Ti2CN in R-3m, +1% (0001) biaxial strain by r²SCAN => density of states within about 0.2 eV of the Fermi level 0.320 states/eV per atom, mean Fermi velocity 6.118 10⁵ m/s, energy relative to the unstrained cell 3.599 meV/atom, mean in-plane stress, positive in tension 5.986 GPa
YNb in Cm by GGA-PBE => density of states within about 0.2 eV of the Fermi level 1.346 states/eV per atom
Pd3Pt3Si2 in Pmmm by rSCAN => density of states within about 0.2 eV of the Fermi level 0.302 states/eV per atom
ZnGeN2 in Ima2, at 20 GPa by MS2 => density of states within about 0.2 eV of the Fermi level 0.031 states/eV per atom